Computed values

Within DFT (LDA), hexagonal AsKMg4O3 (P-6m2) (remark: doubtful: it includes the strain energy of another functional's geometry) is found to have a formation energy of -1.85 eV per atom.